Calculated properties

## beryllia [Pnma, No. 62], compare: structure
RPBE against the same structure relaxed again results
relative energy ΔE$_{RPBE}$ with respect to the trial's reported lower-energy structure: 41 meV atom⁻¹